First-principles data

Within HSE06+D3(BJ), N_S (next to 1 Hf and 2 Sn) in Hf2NbSnS8 (space group P2/m, no. 10) (1 out of 16) is found to have a density of electronic states g(E) within roughly 0.4 eV on either side of the Fermi level of 0.135 states/eV per atom.
V_Sn⁰ (site 1 of 3) in CdSn3Zn2O6 (space group Pm, no. 6) (calculated in a cell of 24 atoms) was studied in HSE06+D3, where its theoretical widest DOS gap near the Fermi level EF equals 1.195 eV and its theoretical occupied-unoccupied gap equals 1.195 eV.
Within r2SCAN, Hf4FePt (space group P4/mcc, no. 124) is found to have a cell volume per atom of 19 Å³ per atom.
Within PBEsol, a (101) film of NiAu2Zn3 (about 9 Å thick (on the ordered crystal's own axes), with Pt for the outermost Au) is found to have an avg. NN distance rNN of 2.498 Å, a thickness t measured between outermost atomic centres of 7.294 Å and a distance from a substituted site to the nearest host atom in the film of 2.506 Å.
Al_Pd⁰ (8-fold site) in Mg3Pd4Al2 (space group P-3m1, no. 164) (calculated in a cell of 36 atoms) was studied in r2SCAN+SOC, where its density of electronic states g(E) within roughly 0.4 eV on either side of the Fermi level equals 0.307 states/eV per atom.
Within HISS, scheelite strontium tungstate (101) (space group I4_1/a, no. 88) (4.9 Å thin film) is found to have an ionization potential (IP) of 8.6 eV.
Within HSEsol, SrLaAu3 (001) (space group Cmcm, no. 63) (9.1 Å thin film) is found to have a density of electronic states g(E) within roughly 0.2 eV on either side of the Fermi level of 0.500 states/eV per atom.
Within r2SCAN, V_Ca⁰ in Ca2GaBi4 (space group I4/mmm, no. 139) (calculated in a cell of 28 atoms) is found to have a mean outward NN displacement Δr around the defect of -0.166 Å and a max. displacement of host atoms of 0.377 Å.
A (0001) film of TiZn3 (about 8 Å thick) was studied in HSE06, where its vacuum work function equals 3.9 eV.
Within HSE06+BSE, a sheet of TeAsCl (space group P3m1) (1 layer) is found to have a lowest direct exciton binding energy of 0.515 eV and an optical gap (lowest bright exciton) of 2.244 eV.
Within rev-vdW-DF2, Sb_Ta in 2H-tantalum diselenide (1 out of 8) (remark: doubtful: the cells may differ in a second way, such as a distortion that only some of them made, so their differences needn't come from the stated change) is found to have a density of electronic states g(E) within roughly 0.4 eV on either side of the Fermi level of 0.600 states/eV per atom.
Within PET-MAD-S 1.6 (machine-learned potential), MgPd2Ag6 (001) (space group C2/m, no. 12) (12.0 Å thin film) is found to have a surface formation energy of 1.2 J m⁻².
Cd_Zn in MgZnSn (space group Cmc2_1, no. 36) (1 out of 8) was studied in r2SCAN+SOC (remark: doubtful: it includes the strain energy of another functional's geometry), where its substitution energy equals 0.2 eV.
Within r2SCAN, Ca2InGaN2 (space group P4mm, no. 99) is found to have an a-axis lattice constant of 3.612 Å and a lattice parameter c of 7.834 Å.
Within HSE06, Li substituting for Ru in RuB2 (space group Pmmn) (1 in 8) is found to have a substitution energy of 2.8 eV.
Mn2Rh3Sb (space group P-3m1, no. 164) was studied in r2SCAN, where its single-crystal elastic constant C13 equals 118.1 GPa, its single-crystal elastic constant C33 equals 317.8 GPa, its single-crystal elastic constant C44 equals 69.42 GPa, its largest on-site spin moment equals 4.088 μ_B, its Hill-averaged Poisson ratio equals 0.315 and its aggregate compressional wave velocity VP equals 5.395 km/s.
YSc2N3 (100) (space group P4/nmm, no. 129) (6.5 Å thin film) was studied in HSE06, where its theoretical band-gap energy equals 1.8 eV.
Within HSE06, HgZn2Te3 (010) (space group Cc, no. 9) (19.8 Å thin film) is found to have a theoretical Eg^dir of 1.676 eV.
titanium monosilicide (100) (space group Cmmm, no. 65) (12.6 Å thin film) was studied in rVV10, where its surface formation energy equals 1.7 J m⁻².
La2YBiTe2 (space group C2, no. 5) was studied in PET-OMAD-S (machine-learned potential), where its Debye temperature from elastic wave velocities equals 151.5 K.
Within r2SCAN, V16ON (space group Cmmm, no. 65) is found to have a density of electronic states g(E) within roughly 0.4 eV on either side of the Fermi level of 0.940 states/eV per atom, a Voigt–Reuss–Hill shear modulus of 67.11 GPa, a VRH Young's modulus of 182.2 GPa, a mixing energy relative to V8O and V8N in the P42/mnm structure of 0.088 meV per atom, a Hill-averaged Poisson ratio of 0.358 and an aggregate compressional wave velocity VP of 6.936 km/s.
Within r2SCAN+SOC, Zr2V3Ir (10-10) (space group P6_3/mmc, no. 194) (4.4 Å thin film) (remark: doubtful: it includes the strain energy of another functional's geometry) is found to have a surface formation energy of 2.4 J m⁻².
Within PET-OMat-S (machine-learned potential), Cr_As⁰ in BaCuCrAs2 (space group I-4m2, no. 119) (25-atom simulation cell, with respect to the elemental phases) is found to have a formation energy of 3.7 eV.
Within rev-vdW-DF2, Sb substituting for Se (site 1 of 3) in Nb2W2S5Se3 (space group Pm) (1 in 6) (remark: doubtful: it includes the strain energy of another functional's geometry) is found to have a substitution energy of 2.0 eV.
WPt2Ge3 (space group Pmc2_1, no. 26) was studied in PBEsol, where its density of electronic states g(E) within roughly 0.4 eV on either side of the Fermi level equals 0.238 states/eV per atom, its Voigt–Reuss–Hill shear modulus equals 86.23 GPa, its VRH Young's modulus equals 225.2 GPa, its Hill-averaged Poisson ratio equals 0.306, its aggregate compressional wave velocity VP equals 4.703 km/s and its transverse acoustic velocity vT in polycrystalline form equals 2.488 km/s.
Within r2SCAN, Sc_Ti in Ti2FePt (space group P4/mmm, no. 123) (1 out of 16) is found to have an a-axis lattice constant of 2.886 Å, a lattice parameter c of 6.823 Å, a mean distance between the dopant and its 13 nearest neighbours of 2.815 Å and a per-atom volume change ΔV/V0 of 0.929 %.
MgCd2ZnTe4 (space group Cm) was studied in LDA, where its directionally averaged hole effective mass (harmonic mean) equals 0.239 m_e.
MgPt2Al (110) (space group P4/mmm, no. 123) (4.1 Å thin film) was studied in HSE06, where its theoretical band-gap energy equals 0.0 eV.
Ti5C4O (space group R-3m, no. 166) was studied in LDA, where its density of electronic states g(E) within roughly 0.4 eV on either side of the Fermi level equals 0.387 states/eV per atom.
Au4Cu5Zn (010) (space group C2/m, no. 12) (7.7 Å thin film) was studied in r2SCAN, where its density of electronic states g(E) within roughly 0.2 eV on either side of the Fermi level equals 0.304 states/eV per atom.
Within GW (G0W0@PBE), Se_Hg⁰ (next to 2 Se) in Cs2Hg3Se4 (space group C2/m, no. 12) (calculated in a cell of 36 atoms) is found to have a theoretical widest DOS gap near the Fermi level EF of 1.862 eV and a theoretical occupied-unoccupied gap of 1.862 eV. In experiments on undoped Cs2Hg3Se4 (Ibam), the band gap is 2.6 eV.
Within PET-MAD-S 1.6 (machine-learned potential), NbMo5W (space group Pm, no. 6) is found to have a K0 of 177 GPa.